Computed values

hybrid DFT (HSE06) predicts that Pb3MgGeTe5 (R3m) has a ΔH_f of -0.5 eV/atom. WC predicts that Mg2Zr2Cd (I4/mmm, #139) has a ΔH_f of -0.1 eV/atom. DFT-PBEsol gives CdIn2SiAs2P2 (Fmm2, #42) a ΔH_f of -0.2 eV/atom. hybrid DFT (HSE06) predicts that W2PtPd3 (Pmm2) has a ΔH_f of -0.2 eV/atom. DFT (r2SCAN) predicts that ordered BeZnTe1.5S0.5 (Pm, #6) has a ΔH_f of -0.6 eV/atom. r2SCAN+rVV10 predicts that Mn2AlPb (I4mm, #107) (remark: doubtful: it includes the strain energy of another functional's geometry) has a ΔH_f of 0.4 eV/atom. DFT (r2SCAN) gives ordered Mg0.8Cd0.2Te (R3m, #160) a ΔH_f of -1.0 eV/atom. DFT (r2SCAN) gives Ti6Mn3TlIn2 (Cmmm, #65) a ΔH_f of -0.1 eV/atom. DFT (LDA) gives ordered Cs0.5Rb1.5Se (P-4m2, #115) (remark: doubtful: it includes the strain energy of another functional's geometry) a ΔH_f of -1.1 eV/atom. DFT (LDA) predicts that La2CuSi (Pmm2, #25) (remark: doubtful: it includes the strain energy of another functional's geometry) has a ΔH_f of -0.4 eV/atom. DFT (LDA) predicts that Ag2CdGeS2Te2 (Fmm2, #42) (remark: doubtful: it includes the strain energy of another functional's geometry) has a ΔH_f of -0.2 eV/atom. DFT-PBEsol gives Cu2ZnSnSe2S2 (P-421m, #113) (superlattice with 2/2 periodicity) a ΔH_f of -0.4 eV/atom. hybrid DFT (HSE06) predicts that MgAu2Sn (Fm-3m) has a ΔH_f of -0.3 eV/atom. rVV10 predicts that MnSe2 (P63/mmc, #194) (remark: not the ground state; doubtful: it relaxed to a cell whose proportions differ from the given one's by over 8%) has a ΔH_f of -0.3 eV/atom. When MnSe2 (Pa-3) is measured, the formation enthalpy is -180.5 kJ/mol (298 K). DFT (r2SCAN) gives ordered In0.25Al0.75P0.5Sb0.5 (Cm, #8) a ΔH_f of -0.4 eV/atom. DFT (LDA) gives BaTaO3 (P4/mmm, #123) a ΔH_f of -3.3 eV/atom. hybrid DFT (HSE06) predicts that Ti2Mg (I4/mmm, #139) has a ΔH_f of 0.0 eV/atom. SevenNet-0 (machine-learned potential) predicts that SrSnBr6 (Fm-3m) has a ΔH_f of -1.3 eV/atom. BEEF-vdW gives Au3Ag2In (P-6m2) a ΔH_f of 0.0 eV/atom. DFT (LDA) gives Lu8Si5C (I-4, #82) (remark: doubtful: it includes the strain energy of another functional's geometry) a ΔH_f of -0.6 eV/atom. optB86b-vdW gives PtMn3B2 (Fmm2, #42) (remark: doubtful: it includes the strain energy of another functional's geometry) a ΔH_f of -0.2 eV/atom. hybrid DFT (HSE06) gives TiIrGe (P63/mmc, #194) (remark: doubtful: it includes the strain energy of another functional's geometry) a ΔH_f of -0.8 eV/atom. DFT-PBEsol predicts that AgGa3As2Te2 (P-4m2, #115) has a ΔH_f of -0.2 eV/atom. r2SCAN+SOC gives HfAg2 (P6/mmm, #191) a ΔH_f of 0.0 eV/atom.